r2SCAN meta-GGA run on a-InGaZnO4 (low density, 4.75 g/cc), O atom (bonded to 1 In, 1 Ga and 1 Zn; 2.90 Å from the defect) at an O vacancy holding one H (charge +1; as H on metal; the missing O was bonded to 2 In and 1 Ga; nearest metals Ga at 1.7 Å, In at 2.1 Å, Zn at 3.3 Å, In at 3.4 Å and In at 3.6 Å) (remark: such values missed their lab check; a learned potential made the glass; includes a lasting rearrangement of the glass) finished: NQCC C_Q for ¹⁷O = 5.40 MHz, ηQ = 0.50